DFT results

formula & space group & case & method & remark & result \\
\hline
ordered PdGe$_{0.5}$Si$_{0.5}$ & Pmn2$_1$, #31 & (100) slab, slab thickness = 6.9 Å & WC & - & density of electronic states g(E) within roughly 0.2 eV on either side of the Fermi level 0.351 states/eV per atom \\
Al4SeS3 & P3m1 & neutral Al vacancy (site 3 of 4), 32-atom cell, from the pure elements & LDA & doubtful: it includes the strain energy of another functional's geometry & energy of formation 3.0 eV \\
AlCu & R-3m & - & r²SCAN+D3(BJ) & - & density of electronic states g(E) within roughly 0.2 eV on either side of the Fermi level 0.294 states/eV per atom; avg. Fermi velocity v$_F$ 9.715 10⁵ m/s \\
HfZrSe3S3 & Pm & P substituting for S (site 3 of 3), 1 in 12 & PBE+D3(BJ) & doubtful: the moment doesn't fit the electron count, so bands are partly filled on this k-mesh & M$_{tot}$ per cell 0.706 μ_B; largest local magnetic moment (spin contribution) 0.116 μ_B \\
NbS2 & - & neutral Nb vacancy in a sheet, 36-atom cell & GFN1-xTB (tight binding) & - & density of electronic states g(E) within roughly 0.4 eV on either side of the Fermi level 0.933 states/eV per atom \\
diamond cubic Si & Fd-3m, #227 & neutral H interstitial (H$_{\mathrm{i}}$), 32-atom cell, μ$_i$ = μ$_i$(pure element) & SCAN & doubtful: it includes the strain energy of another functional's geometry & energy of formation 1.6 eV \\
Sc$_2$GaN$_3$ & I4/mmm, #139 & - & BLYP & - & theoretical electronic band gap 0.5 eV \\
rock-salt ZrN & - & (001) slab, slab thickness = 9.2 Å & PBE & - & density of electronic states g(E) within roughly 0.2 eV on either side of the Fermi level 0.469 states/eV per atom \\
RhAl & - & (110) surface slab, thickness ~8 Å, Fe replacing the outermost Al atoms & LDA & - & total magnetic moment per atom 0.9 μB per atom \\
GaBN2 & R3m & - & HSE06@PBE & - & theoretical electronic band gap 4.1 eV \\
Li2ZnCdP2 & P-4m2 & Pb substituting for Li (4-fold site), 25% Pb & LDA & - & theoretical occupied-unoccupied gap 0.000 eV \\
AgCu3As4S4 & Pm & neutral As vacancy (site 2 of 4), 24-atom cell, from the pure elements & PBEsol & - & energy of formation 1.3 eV \\
CoNiTi2O6 & R3 & neutral Ti vacancy (site 2 of 2), 40-atom cell, from the pure elements & r²SCAN+rVV10 & not the ground state; doubtful: it includes the strain energy of another functional's geometry & energy of formation 9.4 eV \\
MgHgO2 & P3m1 & (11-20) surface, 10.1 Å film & PBEsol & - & VBM depth below vacuum 6.5 eV \\
CsCl-type AgY & - & neutral Ag vacancy (VAg), supercell of 32 atoms & revTPSS & - & density of electronic states g(E) within roughly 0.4 eV on either side of the Fermi level 0.901 states/eV per atom \\
SnGe2 & P3m1 & neutral Ge-on-Sn antisite (site 2 of 2), 24-atom cell, Sn-rich & r²SCAN+rVV10 & doubtful: it includes the strain energy of another functional's geometry & energy of formation 0.0 eV \\
In$_3$Ga$_2$P$_3$As$_2$ & Cm, #8 & substitutional Sn impurity at the In site (SnIn) (site 2 of 3), 1-in-9 replacement & PBE & - & length of lattice vector a 7.255 Å; b 4.184 Å; length of lattice vector c 17.07 Å; ⟨d⟩ from the doped site to its 4 NNs 2.619 Å; lattice volume change on a per-atom basis 1.198 % \\
WO$_2$ & - & (100) surface slab, thickness ~10 Å, S replacing the outermost O atoms & r2SCAN & - & theoretical electronic band gap 0.0 eV \\
Sb$_2$SSeI$_2$ & P2$_1$/m, #11 & substitutional Pb impurity at the Sb site (PbSb) (3-fold site), 1-in-8 replacement & PBE+D3 & doubtful: it includes the strain energy of another functional's geometry & ΔE$_{sub}$ 0.1 eV \\
BaBrI & - & neutral I vacancy (VI) in a sheet, supercell of 36 atoms & PBEsol & doubtful & electron affinity χ 2.9 eV \\
Al2SeS & P-6m2 & - & LDA & - & theoretical largest eigenvalue gap in the neighborhood of the Fermi level 1.107 eV; theoretical occupied-unoccupied gap 1.107 eV \\
ScBi$_3$O$_4$Se$_2$ & Amm2, #38 & - & PBEsol & - & formation energy from the elements -1.5 eV/atom \\
ordered In$_{0.5}$Ga$_{0.5}$Sb & P-4m2, #115 & substitutional Ge impurity at the In site (GeIn), x_Ge = 25% & PBEsol & - & theoretical occupied-unoccupied gap 0.000 eV \\
GeSb$_2$Se$_2$Te$_2$ & R3m, #160 & 2D form, layer number N = 1 & LDA & - & formation energy from the elements -0.1 eV/atom \\
Mg$_2$SnSiN$_4$ & I-4, #82 & (100) slab, slab thickness = 4.7 Å & PBE+D3 & doubtful: it includes the strain energy of another functional's geometry & surface energy σ 1.9 J/m^2 \\
PtSSe & P-3m1 & sheet, 1 layer & PBE+D3(BJ) & doubtful & VBM depth below vacuum 6.3 eV \\
Fe$_3$CoB$_2$ & Fmm2, #42 & (110) slab, slab thickness = 5.4 Å & r2SCAN & doubtful: it includes the strain energy of another functional's geometry & surface energy σ 2.7 J/m^2 \\
PtPdSi2 & Pmn21 & (100) surface, 10.6 Å film & PBEsol & - & surface energy σ 1.7 J/m^2 \\
ordered Cd$_{0.8}$Hg$_{0.2}$Te & Imm2, #44 & - & PBE & doubtful: the gap is so narrow that the bands may be inverted & electron effective mass m* 0.02 m₀ \\
Li$_6$GeMoO$_8$ & P2, #3 & neutral Mo-on-Li antisite (MoLi) (site 5 of 6), supercell of 32 atoms & PBE & doubtful & largest local magnetic moment (spin contribution) 0.794 μ_B \\
Si$_2$CGe & R3m, #160 & (11-20) slab, slab thickness = 3.5 Å & PBE & - & VBM depth below vacuum 4.8 eV \\
Cd$_3$SSe$_2$ & Cmc2$_1$, #36 & (110) slab, slab thickness = 8.5 Å & MACE-MPA-0+D3(BJ) (machine-learned potential) & - & surface energy σ 0.4 J/m^2 \\